[HSE06 ΔSCF on r2SCAN+rVV10 geometries] bare non-crystalline InGaZnO₄, surface Zn atom (bonded to 2 O, and to C of the adsorbate; 2.9 Å below the adsorbate-free surface's top heavy atom) beside intact adsorbed hexafluorobutadiene, surface concentration Γ = 0.86 nm⁻² (remark: its lab check passed, but had no case like this; one small patch, and a learned potential made the glass; its calibration, in a metal, may not carry over; a bond of the surface opens): core-level Zn 2p3/2 binding energy (from the vacuum level of the adsorbate-free surface, calibrated to one measured line) = 1027.75 eV
[r2SCAN ΔSCF on r2SCAN+rVV10 geometries] bare wurtzite ZnO(10-10), surface Zn atom (bonded to 3 O, and to N of the adsorbate; level with the adsorbate-free surface's top heavy atom; Zn-O 1.91 to 2.01 Å, Zn-adsorbate N 2.04 Å) beside the adsorbed product of the step Hf(NMe2)4 → Hf(NMe2)3* + NMe2*, coverage 0.75 per nm² (remark: its lab check passed, but had no case like this; its calibration, in a metal, may not carry over; the product may have lower forms): core-level Zn 2p3/2 binding energy (from the vacuum level of the adsorbate-free surface, calibrated to one measured line) = 1026.08 eV